DFT results

When a Ga atom (bonded to 4 O; to 5 O without the defect; 2.47 Å from the defect) at an O vacancy holding one H (charge +1; as H on metal; the missing O was bonded to 2 Ga and 1 Zn; nearest metals Zn at 1.9 Å, Ga at 2.0 Å, Ga at 2.5 Å, Ga at 3.1 Å and Ga at 3.2 Å) in a-Ga-Zn-O (cation ratio Ga:Zn = 2:1) is calculated with HSE06 on r2SCAN geometries (remark: such values missed their lab check; a learned potential made the glass), the ⁷¹Ga quadrupole coupling C_Q (eQV_zz/h) is 7.0 MHz. We ran DFT (r2SCAN) on a Ga atom (bonded to 4 O; 3.34 Å from the defect) at an O vacancy holding one H (charge +1; as H on metal; the missing O was bonded to 2 Ga and 1 Zn; nearest metals Ga at 1.8 Å, Ga at 1.9 Å, Zn at 2.6 Å, Zn at 2.9 Å and Ga at 3.3 Å) in a-Ga-Zn-O (cation ratio Ga:Zn = 1:1) (remark: such values missed their lab check; a learned potential made the glass) and found that its ⁷¹Ga quadrupole coupling C_Q (eQV_zz/h) is 30.7 MHz and its quadrupolar asymmetry parameter ηQ is 0.52.